formula  space group  case  theory  remark  result
rhombohedral PbZnSe2  R-3m, #166  -3.6% biaxial (0001) strain at constant perpendicular cell length  DFT-PBEsol  without LO-TO splitting  top optical phonon 180 cm⁻¹
selenospinel CuRh2Se4  -  ε_biax = +0.5% in the (110) plane  DFT-PBEsol  -  volume 19.2 Å³ per atom